SiC7 [P-43m]; LAK; electron effective mass: 0.41 m0
PtCoNi6 [P4/mmm]; MACE-MPA-0 (machine-learned potential); C44: 130.7 GPa; Poisson's ratio ν_H in the Hill approximation: 0.304; polycrystalline longitudinal elastic wave velocity v_l: 5.726 km s⁻¹; polycrystalline transverse sound velocity: 3.040 km s⁻¹; Debye temperature from elastic wave velocities: 446.6 K
TaNbC [P3m1]; WC; V/N: 13.8 Å^3/atom
PtNi5 [Cmmm], uniaxial strain ∥ [001]: -1%; MACE-MPA-0 (machine-learned potential); elastic strain energy: 0.579 meV per atom; axial stress under uniaxial loading (tensile positive): -1.559 GPa